DFT results

We ran r2SCAN on vacant O site in a stack of non-crystalline Al2O3 between TiN(001) contacts with 5.2×10¹⁴ more O atoms per cm² (3-fold Al-coordinated site in a-Al2O3, 3.8 Å from the electrode's outermost plane at interface 2, 8.6×10¹³ cm⁻²) (remark: one site in one model; includes a wider rearrangement of the stack; another form of the defect shifts it differently; only its sign was checked against measurements) and found that its electron barrier shift (positive for an increase in effective work function) is -0.80 eV.